α-TeO2 in P41212, Cr on Te's site by DD-RSH-CAM -> nearest-neighbour distance dNN of Cr (neighbour: O), charge +2 1.52 angstrom, displacement of Cr from the lattice site in charge state +2 0.48 angstrom, nearest-neighbour distance dNN of Cr (neighbour: O), charge +1 1.60 angstrom, displacement of Cr from the lattice site in charge state +1 0.39 angstrom, nearest-neighbour distance dNN of Cr (neighbour: O), charge 0 1.64 angstrom, displacement of Cr from the lattice site in charge state 0 0.38 angstrom
cubic perovskite SrTiO₃, chromium substituting for strontium (Cr_Sr) by HSE -> nearest-neighbour distance dNN of Cr (neighbour: O), charge +3 1.51 angstrom, displacement of Cr from the lattice site in charge state +3 1.16 angstrom, nearest-neighbour distance dNN of Cr (neighbour: O), charge +1 1.87 angstrom, displacement of Cr from the lattice site in charge state +1 1.04 angstrom, nearest-neighbour distance dNN of Cr (neighbour: O), charge 0 2.10 angstrom, displacement of Cr from the lattice site in charge state 0 0.83 angstrom
monoclinic ZrO2 in P21/c, interstitial Cr by r²SCAN (remark: this charge state isn't settled) -> nearest-neighbour distance dNN of Cr (neighbour: O), charge -1 2.01 angstrom
Pb2ZrTiO6 in R3m, Cr on Zr's site by HSE -> nearest-neighbour distance dNN of Cr (neighbour: O), charge +2 1.63 angstrom, displacement of Cr from the lattice site in charge state +2 0.27 angstrom, nearest-neighbour distance dNN of Cr (neighbour: O), charge +1 1.59 angstrom, displacement of Cr from the lattice site in charge state +1 0.25 angstrom, nearest-neighbour distance dNN of Cr (neighbour: O), charge 0 1.75 angstrom, displacement of Cr from the lattice site in charge state 0 0.11 angstrom
bixbyite In₂O₃, chromium in an interstitial position (Crᵢ) by r²SCAN (remark: this charge state isn't settled) -> nearest-neighbour distance dNN of Cr (neighbour: O), charge +4 1.79 angstrom, nearest-neighbour distance dNN of Cr (neighbour: O), charge +3 1.98 angstrom
ferroelectric orthorhombic HfO₂, chromium substituting for hafnium (Cr_Hf) by DD-RSH-CAM (remark: this charge state isn't settled) -> nearest-neighbour distance dNN of Cr (neighbour: O), charge +1 1.86 angstrom, displacement of Cr from the lattice site in charge state +1 0.31 angstrom, nearest-neighbour distance dNN of Cr (neighbour: O), charge 0 1.79 angstrom, displacement of Cr from the lattice site in charge state 0 0.24 angstrom, nearest-neighbour distance dNN of Cr (neighbour: O), charge -1 1.94 angstrom, displacement of Cr from the lattice site in charge state -1 0.28 angstrom
cuprite Cu₂O, chromium in an interstitial position (Crᵢ) by HSE (remark: the guest may have taken a host atom's site) -> nearest-neighbour distance dNN of Cr (neighbour: O), charge +2 1.91 angstrom, nearest-neighbour distance dNN of Cr (neighbour: O), charge +1 1.93 angstrom